Simulation summary

TmZnSn<sub>2</sub> (space group P4/nmm) was studied in r²SCAN (remark: 4f moments left out), where its net moment equals 0.00 μB/atom.
Within r2SCAN+U, Mg<sub>3</sub>Ni<sub>3</sub>MnO<sub>8</sub> (space group R-3m) is found to have a net moment of 0.20 μB/atom.